Calculated properties

formula & symmetry & method & magnetization [T] & spin polarization P at the Fermi energy [%] \\
\hline
OsCoBiO₆ & P312 & r2SCAN+U & 0.22 & 100 \\
Co₅TiSc₂Si₂ & P4/mbm & r²SCAN & 0.26 & 91 \\